Simulation summary

amorphous HfO2 with 6.7 OH per nm², reaction O-H* + HfCl4 → O-HfCl3* + HCl at a full inhibitor layer of butyl(dimethylamino)dimethylsilane (bound by SiMe2(nBu)(NMe2) + H* → SiC6H15* + C2H7N; 2.5 per nm²), 1.19 nm² cell by r2SCAN+rVV10 (remark: one patch of a glass that a learned potential made) -> transition-state Bader charge of the reacting O atom -1.30 e, transition-state Bader charge of the reacting H atom 0.41 e, transition-state Bader charge of the reacting Hf atom 2.54 e, transition-state Bader charge of the reacting Cl atom -0.46 e
a-SiO2 with an OH site density of 4.1 sites/nm², reaction O-H* + AlH3(NMe3) → O-AlH2(NMe3)* + H2 (AlH3(NMe3) = trihydrido(trimethylamine)aluminium), 1.45 nm² of surface per supercell by r2SCAN+rVV10 (remark: one patch of a glass that a learned potential made; the slab has a lower form) -> transition-state Bader charge of the reacting O atom -1.55 e, transition-state Bader charge of the reacting Al atom 2.40 e